Calculated properties

PBE0-D3(BJ)//ωB97X-D3(BJ) predicts that the gas-phase dissociative electron attachment e⁻ + Ru(PhEt)(C4H6) → Ru(PhEt)⁻ + 1,3-C4H6 (PhEt: ethylbenzene, ligand: butadiene) (remark: not checked against measurements) has a thermodynamic threshold energy at 0 K of 3.09 eV. ωB97M-V//r²SCAN+rVV10 with a CCSD(T) cluster correction gives the reaction SiH4(g) + H* → SiH3* + H2(g) (exchange with a surface group; the molecule's Si atom gives one of its own H atoms to the leaving group, and takes the surface's) at a surface Si atom on H-covered Si(001)-2×1, strained by +1.5% in its plane (2.44 nm² cell) (remark: not checked against measurements) a pre-reaction adsorption energy, negative when bound of -0.27 eV, a reaction energy after desorption of the gaseous product, relative to the separated reactants of -0.14 eV, an energy of the adsorbed products relative to the separated reactants, before desorption of -0.17 eV and a desorption energy of the gaseous product of 0.04 eV. r²SCAN+rVV10 gives single Mo atom on freestanding GaSe monolayer with one Se vacancy in the top Se layer (remark: this method missed its lab check; the top is a crossing of two electronic states) a saddle-point energy for passing through, measured from the free-atom limit of -0.83 eV, an energy change on moving one Mo atom from the bulk to the transition state for crossing the sheet of 5.16 eV and an energy at the top of the pass-through path measured from the adatom state on the pristine monolayer of -0.18 eV. r²SCAN on r²SCAN+rVV10 geometries gives an F atom (bonded to Mo, and to Si of the surface) of intact adsorbed MoF6 on clean C54 TiSi2(001) surface (adsorbed at an areal density of 0.64/nm²) (remark: the thin slab distorts; the surface is metastable, as it has a lower form; partly dissociated, with a bond stretched by over 18%; at best metastable, as a reacted form is lower; a bond of the surface opens) a Bader charge on F in the ground state of -0.82 e, a q_Bader(F) with the core hole (hole charge included) of -0.09 e and a screening electrons gained by the adsorbate with the core hole (Bader count, which overstates charge transfer) of 0.44. ωB97M-V//ωB97X-D3(BJ) predicts that dissociative electron attachment to gas-phase NbF2 yielding NbF⁻ + F (remark: not checked against measurements; a ground state's spin is unsure) has a thermodynamic threshold energy at 0 K of 5.66 eV. r²SCAN+rVV10 predicts that initially clean β-Si3N4(10-10) with 3.0 N/nm² replaced by F (3 F per N) (surface area of 1.32 nm² per cell) (remark: a rebuilt layer, which a real surface needn't reach) has a total number of ruptured back bonds in the cell of 3. ωB97M-V/SMD//B3LYP-D4 predicts that H3PO4-mediated Si–N bond cleavage in the SiF3-NH2 cluster model of SiN_x in water (with 3 extra explicit water molecules and 1 M etchant, via an associative route) (remark: this method missed its lab check; no saddle was found, so a constrained structure stands in for it) has a relative electronic energy of TS1 (Si–O bond forming, separated reactants = 0) of -27.5 kJ/mol. HSE06//r²SCAN+rVV10 gives the removal of one surface atom as H2O(g) on hydroxylated m-HfO2(-111) (2.3 nm⁻² terminal OH, 2.3 nm⁻² bridging OH) with 6.1 nm⁻² adsorbed HCl (surface area of 1.31 nm² per cell) (remark: not checked against measurements; an upper bound) a minimum removal energy over the sites sampled, any ligands coming from the surface of 0.72 eV. r²SCAN+rVV10 predicts that a free-standing (100) film of 6 cation layers cut from antipolar orthorhombic (Pbca) ZrO2 (indexed on a 10.1 × 5.3 × 5.1 Å cell, with 1 NH3 taken up on each face per 27 Å² cell) (remark: not checked against measurements) has an average bond length of surface NH3 bonded to 1 metal atom of 2.35 Å, a net Bader charge averaged over surface NH3 units each bonded to 1 metal ion of 0.06 e, an avg. bond length of surface O (CN = 2) of 2.01 Å, an average q_Bader of surface O bound to 2 cations of -1.27 e, an avg. bond length of surface O (CN = 4) of 2.23 Å and an average q_Bader of surface O bound to 4 cations of -1.37 e. harmonic transition-state theory on RPBE//rev-vdW-DF2 gives the reaction NiCl* + H* → Ni* + HCl* on Ni(111) (remark: probably too high; only an estimate, as no saddle converged) a log10 of the forward reaction rate per site in s⁻¹ at unit coverages and 200 °C of -1.5, a log10 of the forward reaction rate per site in s⁻¹ at unit coverages and 300 °C of 1.5 and a log10 of the forward reaction rate per site in s⁻¹ at unit coverages and 400 °C of 3.7. harmonic transition-state theory on optB88-vdW//rev-vdW-DF2 predicts that the surface reaction SiClF2* → SiClF* + F* on the Si-terminated IrSi(011) surface (axes b < a < c) (remark: the same calculation in rev-vdW-DF2 missed its lab check on barriers) has a lg(k_fwd/s⁻¹) at 200 °C of 9.4, a lg(k_fwd/s⁻¹) at 300 °C of 9.9, a lg(k_fwd/s⁻¹) at 400 °C of 10.3 and a base-10 logarithm of the per-site reverse rate constant in s⁻¹ at 300 °C and unit coverages of 6.1. ωB97M-V/SMD//B3LYP-D4 with no outer waters predicts that the dication [Ni(C7H6N2)(H2O)5]²⁺ in water (octahedral, triplet, ligand bound by 1 ring N, protonated at ring N; ligand, in any protonation state: benzimidazole) has an E_HOMO of -8.992 eV, an energy of the lowest unoccupied molecular orbital (which may be diffuse) of 0.444 eV, a solvation free energy (continuum model) of -810.4 kJ/mol and a magnitude of the dipole moment with the center of mass as origin of 9.22 D. transition-state theory on r²SCAN-D4//PBE0-D3(BJ) gives the gas-phase reaction SiMe3(NEt2) → SiHMe3 + EtN=CHMe (remark: not checked against measurements) a common logarithm of the unimolecular rate coefficient in the high-pressure limit (s⁻¹), 200 °C of -22.5, a common logarithm of the unimolecular rate coefficient in the high-pressure limit (s⁻¹), 300 °C of -16.3 and a common logarithm of the unimolecular rate coefficient in the high-pressure limit (s⁻¹), 400 °C of -11.9. HSE06 on r²SCAN+rVV10 geometries gives scandium-doped wurtzite AlN (50% of cation sites) (relaxed lattice parameters and positions (zero stress), one Al24Sc24N48 SQS, no configurational averaging) (remark: this method missed its lab check) a calculated bandgap (counting any defect levels) of 3.60 eV. LAK on r²SCAN geometries predicts that an O atom (bonded to 3 In and 1 Zn; 2.52 Å from the defect) at interstitial H (charge -1; as a hydroxyl; nearest metals Ga at 2.4 Å, In at 2.6 Å, Zn at 2.7 Å, In at 2.7 Å and In at 2.9 Å) in amorphous oxide with a metal composition of In:Ga:Zn = 3:1:2 (remark: such values missed their lab check; a learned potential made the glass; metals trap two of the electrons, and in HSE06 such forms are almost never as stable as charge +1; includes a lasting rearrangement of the glass) has a ¹⁷O quadrupolar coupling constant C_Q of 2.99 MHz. ωB97X-D3(BJ) gives gaseous GeFBr2⁺ (singlet, cation of: dibromofluorogermyl radical) a harmonic normal-mode frequency no. 1 of 6 counted from the lowest of 99 1/cm, a harmonic normal-mode frequency no. 2 of 6 counted from the lowest of 153 1/cm, a harmonic normal-mode frequency no. 3 of 6 counted from the lowest of 187 1/cm, a harmonic normal-mode frequency no. 4 of 6 counted from the lowest of 314 1/cm, a harmonic normal-mode frequency no. 5 of 6 counted from the lowest of 449 1/cm and a harmonic normal-mode frequency no. 6 of 6 counted from the lowest of 816 1/cm.